Simulation summary

- Cs2KCrBr6 (Fm-3m): PBEsol+DMFT largest long-lived d-shell local moment in the paramagnetic state 3.122 μ_B, maximum short-time (τ = 0) d-shell moment 3.296 μ_B
- Co$_5$Ru$_2$, (0001) film, about 14 Å thick ({111} on the underlying cubic axes), with Cu for the outermost Ru: PBEsol+DMFT largest long-lived d-shell local moment in the paramagnetic state 0.977 μ_B, maximum short-time (τ = 0) d-shell moment 1.661 μ_B, quasiparticle mass renormalisation 2.450
- AgPd$_6$Mn$_2$(100) surface (C2/m, no. 12), 8.2 Å film: PBEsol+DMFT (remark: not the ground state) largest long-lived d-shell local moment in the paramagnetic state 4.276 μ_B, maximum short-time (τ = 0) d-shell moment 4.332 μ_B
- CuIrO$_4$ (I4$_1$md, no. 109): PBEsol+DMFT largest long-lived d-shell local moment in the paramagnetic state 0.014 μ_B, maximum short-time (τ = 0) d-shell moment 0.448 μ_B, quasiparticle mass renormalisation 1.003
- Mn$_6$GeSi (P4/mmm, no. 123), neutral Mn vacancy defect (next to 4 Ge and 8 Mn), 32-atom cell: PBEsol+DMFT largest long-lived d-shell local moment in the paramagnetic state 2.719 μ_B, maximum short-time (τ = 0) d-shell moment 3.117 μ_B
- Mn$_2$NbHf (P4/mmm, no. 123): PBEsol+DMFT largest long-lived d-shell local moment in the paramagnetic state 0.271 μ_B, maximum short-time (τ = 0) d-shell moment 1.869 μ_B, quasiparticle mass renormalisation 1.363
- 2H-zinc sulphide, substitutional Pd impurity at the Zn site, 1 in 18: PBEsol+DMFT largest long-lived d-shell local moment in the paramagnetic state 1.008 μ_B, maximum short-time (τ = 0) d-shell moment 1.222 μ_B
- NiCu (R-3m): PBEsol+DMFT largest long-lived d-shell local moment in the paramagnetic state 0.308 μ_B, maximum short-time (τ = 0) d-shell moment 1.029 μ_B
- chromium diarsenide (Pnn2, no. 34): PBEsol+DMFT largest long-lived d-shell local moment in the paramagnetic state 2.637 μ_B, maximum short-time (τ = 0) d-shell moment 3.011 μ_B
- Pd$_3$Ca$_2$Sb$_2$ (C2/m, no. 12), neutral Pd vacancy defect (6-fold site), 28-atom cell: PBEsol+DMFT largest long-lived d-shell local moment in the paramagnetic state 0.016 μ_B, maximum short-time (τ = 0) d-shell moment 0.619 μ_B
- Al$_3$NiCo$_3$(11$\bar{2}$0) surface (R3m, no. 160), 4.0 Å film: PBEsol+DMFT largest long-lived d-shell local moment in the paramagnetic state 1.300 μ_B, maximum short-time (τ = 0) d-shell moment 1.724 μ_B, quasiparticle mass renormalisation 3.415
- VTe$_4$, substitutional Mn impurity at the vanadium site in a sheet, 1 in 4: PBEsol+DMFT largest long-lived d-shell local moment in the paramagnetic state 4.555 μ_B, maximum short-time (τ = 0) d-shell moment 4.615 μ_B
- Ni$_9$PtMn$_2$ (Cmmm, no. 65): PBEsol+DMFT largest long-lived d-shell local moment in the paramagnetic state 3.454 μ_B, maximum short-time (τ = 0) d-shell moment 3.631 μ_B
- TiW$_2$HfO$_8$(010) surface (Imm2, no. 44), 10.2 Å film: PBEsol+DMFT largest long-lived d-shell local moment in the paramagnetic state 0.052 μ_B, maximum short-time (τ = 0) d-shell moment 1.265 μ_B, quasiparticle mass renormalisation 1.013
- Ni$_2$Co$_5$Fe$_3$ (Cm, no. 8): PBEsol+DMFT largest long-lived d-shell local moment in the paramagnetic state 1.517 μ_B, maximum short-time (τ = 0) d-shell moment 2.259 μ_B
- Mn$_2$Ge (Fmmm, no. 69): PBEsol+DMFT largest long-lived d-shell local moment in the paramagnetic state 3.394 μ_B, maximum short-time (τ = 0) d-shell moment 3.579 μ_B
- chalcopyrite copper gallium telluride, substitutional Mn impurity at the Cu site, 1 in 8: PBEsol+DMFT largest long-lived d-shell local moment in the paramagnetic state 4.758 μ_B, maximum short-time (τ = 0) d-shell moment 4.785 μ_B
- InVSe2 (P-6m2), (11-20) surface, 4.9 Å film: PBEsol+DMFT largest long-lived d-shell local moment in the paramagnetic state 0.438 μ_B, maximum short-time (τ = 0) d-shell moment 1.856 μ_B, quasiparticle mass renormalisation 1.284
- Ti$_2$PSe$_2$ (R$\bar{3}$m, no. 166): PBEsol+DMFT largest long-lived d-shell local moment in the paramagnetic state 0.079 μ_B, maximum short-time (τ = 0) d-shell moment 1.549 μ_B, quasiparticle mass renormalisation 1.124
- Na2MnNiO4 (P2/m): PBEsol+DMFT largest long-lived d-shell local moment in the paramagnetic state 2.983 μ_B, maximum short-time (τ = 0) d-shell moment 3.147 μ_B
- AlCr$_2$ (P$\bar{3}$m1, no. 164): PBEsol+DMFT largest long-lived d-shell local moment in the paramagnetic state 0.165 μ_B, maximum short-time (τ = 0) d-shell moment 1.944 μ_B, quasiparticle mass renormalisation 1.276
- YNbSi (I4/mmm), (100) surface, 3.9 Å film: PBEsol+DMFT largest long-lived d-shell local moment in the paramagnetic state 0.328 μ_B, maximum short-time (τ = 0) d-shell moment 1.788 μ_B, quasiparticle mass renormalisation 1.099
- AlNi$_4$Fe$_3$ (I4/mmm, no. 139): PBEsol+DMFT largest long-lived d-shell local moment in the paramagnetic state 2.126 μ_B, maximum short-time (τ = 0) d-shell moment 2.519 μ_B
- AuFeSr$_2$O$_6$(11$\bar{2}$0) surface (R$\bar{3}$, no. 148), 8.4 Å film: PBEsol+DMFT (remark: not the ground state) largest long-lived d-shell local moment in the paramagnetic state 3.106 μ_B, maximum short-time (τ = 0) d-shell moment 3.352 μ_B
- NbIr3Al2 (P4/mmm): PBEsol+DMFT largest long-lived d-shell local moment in the paramagnetic state 0.104 μ_B, maximum short-time (τ = 0) d-shell moment 1.710 μ_B, quasiparticle mass renormalisation 1.053
- ScTiCu4Al2 (I41/amd), (110) surface, 4.3 Å film: PBEsol+DMFT largest long-lived d-shell local moment in the paramagnetic state 0.606 μ_B, maximum short-time (τ = 0) d-shell moment 1.764 μ_B, quasiparticle mass renormalisation 1.310
- Al$_2$Fe$_3$Si (P$\bar{3}$m1, no. 164), substitutional Zn impurity at the Si site, 1 in 9: PBEsol+DMFT largest long-lived d-shell local moment in the paramagnetic state 0.825 μ_B, maximum short-time (τ = 0) d-shell moment 1.835 μ_B
- MnAuSe4 (P2/m): PBEsol+DMFT largest long-lived d-shell local moment in the paramagnetic state 2.394 μ_B, maximum short-time (τ = 0) d-shell moment 2.799 μ_B
- NbIr2Co (P4/mmm): PBEsol+DMFT largest long-lived d-shell local moment in the paramagnetic state 0.168 μ_B, maximum short-time (τ = 0) d-shell moment 1.698 μ_B
- PtPdCo$_2$ (P$\bar{1}$, no. 2): PBEsol+DMFT largest long-lived d-shell local moment in the paramagnetic state 1.507 μ_B, maximum short-time (τ = 0) d-shell moment 1.863 μ_B, quasiparticle mass renormalisation 3.433
- AuNi, (001) film, about 14 Å thick, with Cu for the outermost Au: PBEsol+DMFT largest long-lived d-shell local moment in the paramagnetic state 0.360 μ_B, maximum short-time (τ = 0) d-shell moment 1.017 μ_B, quasiparticle mass renormalisation 2.299
- VRh8, (100) film, about 8 Å thick ({110} on the underlying cubic axes), with Ir for the outermost Rh: PBEsol+DMFT largest long-lived d-shell local moment in the paramagnetic state 0.137 μ_B, maximum short-time (τ = 0) d-shell moment 1.825 μ_B, quasiparticle mass renormalisation 1.119